tetragonal LaCr<sub>2</sub>SiGeC (space group P4mm, #99)
functional: r2SCAN
net spin moment: 0.48 μB per atom

orthorhombic HfVCo<sub>2</sub>Si<sub>2</sub> (space group Pmn2<sub>1</sub>, #31)
functional: SevenNet-0 (machine-learned potential)
bulk elastic modulus: 198 GPa

BaTiN2 (space group P4/nmm)
functional: HSE06
calculated maximum bandgap in the neighbourhood of the Fermi energy: 1.747 eV
calculated occupied-unoccupied gap: 1.747 eV

trigonal Co<sub>3</sub>Ag<sub>2</sub>Cu<sub>3</sub> (space group P3m1, #156)
functional: EAM (force field)
bulk elastic modulus: 127 GPa

orthorhombic LaAuGaAl<sub>2</sub> (100) (space group Imm2, #44), 6.5 Å thick
functional: HSE06
remark: doubtful: it includes the strain energy of another functional's geometry
surface energy σ: 1.24 J m⁻²

PdSe2 (space group Pa-3), Ca substituting for Pd, 1 in 16
functional: optB88-vdW
near-Fermi-level density of states (DOS, window half-width ≈ 0.4 eV): 0.582 states/eV per atom

rhombohedral Hf<sub>4</sub>Ta<sub>11</sub>NbC<sub>12</sub> (space group R3m, #160)
functional: OFR2
near-Fermi-level density of states (DOS, window half-width ≈ 0.4 eV): 0.409 states/eV per atom

MoPd6Zn (space group P4/mmm), W substituting for Mo, 1 in 4
functional: PET-OMat-S (machine-learned potential)
substitution energy E<sub>sub</sub>: -0.09 eV

cubic niobium monoboride (NbB) (space group Fm-3m, #225)
functional: HSE06
calculated band-gap energy: 0.00 eV
experiment: NbB (B_f, Cmcm): band gap = 0 eV (a metal, no gap)

rhombohedral Pb<sub>3</sub>SnS<sub>4</sub> (10-10) (space group R-3m, #166), 6.0 Å thick
functional: LDA
remark: doubtful: it includes the strain energy of another functional's geometry
surface energy σ: 0.52 J m⁻²

trigonal Al<sub>2</sub>BP<sub>2</sub>As (11-20) (space group P3m1, #156), 7.4 Å thick
functional: TM
remark: doubtful: it includes the strain energy of another functional's geometry
surface energy σ: 0.90 J m⁻²

CaCdI4 (space group C2/m), neutral I-on-Ca antisite, 36-atom cell, from the pure elements
functional: MACE-MPA-0+D3(BJ) (machine-learned potential)
E<sub>form</sub>: 5.69 eV

TaW2Mo (space group Fm-3m), (110) surface, 4.5 Å film
functional: SOGGA
remark: doubtful: it includes the strain energy of another functional's geometry
surface energy σ: 3.38 J m⁻²

6R-tantalum diselenide, substitutional tin on the tantalum site (Sn<sub>Ta</sub>) (site 2 of 2), substituted fraction x = 1/8
functional: LDA
remark: doubtful: it includes the strain energy of another functional's geometry
substitution energy E<sub>sub</sub>: 3.43 eV

tetragonal BaAuIn<sub>3</sub> (space group I4mm, #107), neutral indium vacancy (V<sub>In</sub>) (5-fold site), supercell size: 25 atoms, reference: pure elements
functional: PBEsol
E<sub>form</sub>: 1.37 eV

rhombohedral Nb<sub>2</sub>Co<sub>3</sub>Cu (space group R-3m, #166), neutral antisite copper on the cobalt sublattice (Cu<sub>Co</sub>), 24-atom supercell
functional: OFR2
near-Fermi-level density of states (DOS, window half-width ≈ 0.4 eV): 1.363 states/eV per atom

tetragonal WMn<sub>2</sub>Si (space group P4/mmm, #123), substitutional arsenic on the silicon site (As<sub>Si</sub>), substituted fraction x = 1/8
functional: HSE06
calculated occupied-unoccupied gap: 0.000 eV

tetragonal Pt<sub>9</sub>In<sub>2</sub>Bi (space group P4/mmm, #123), substitutional arsenic on the bismuth site (As<sub>Bi</sub>), substituted fraction x = 1/4
functional: r2SCAN
lattice parameter a: 4.023 Å
unit cell dimension c: 12.24 Å
mean dopant-site bond length (CN = 12): 2.875 Å
relative variation of the volume per atom: -0.635 %

orthorhombic Cu<sub>2</sub>ZnSiS<sub>2</sub>Te<sub>2</sub> (space group Fmm2, #42), substitutional bismuth on the tellurium site (Bi<sub>Te</sub>), substituted fraction x = 1/8
functional: SevenNet-0 (machine-learned potential)
substitution energy E<sub>sub</sub>: 0.75 eV

hexagonal KYO<sub>2</sub> (space group P6<sub>3</sub>/mmc, #194)
functional: PBEsol
average volume per atom: 15.7 Å³ per atom

monoclinic Pd<sub>5</sub>Se<sub>4</sub> (space group P2<sub>1</sub>/c, #14), substitutional iodine on the selenium site (I<sub>Se</sub>) (site 1 of 2), substituted fraction x = 1/16
functional: GAM
remark: doubtful: it includes the strain energy of another functional's geometry
substitution energy E<sub>sub</sub>: 0.14 eV

Au2Ag3 (space group R-3m), (10-11) surface, 9.9 Å film
functional: SCAN+rVV10
calculated band-gap energy: 0.00 eV

monoclinic CsRbK<sub>2</sub>Pt<sub>2</sub>Te<sub>4</sub> (space group C2, #5)
functional: PBEsol
remark: doubtful
total (electronic + ionic) dielectric constant: 11.6

tetragonal YSc<sub>4</sub> (110) (space group I4/mmm, #139), 7.0 Å thick
functional: HSE06
near-Fermi-level density of states (DOS, window half-width ≈ 0.2 eV): 1.407 states/eV per atom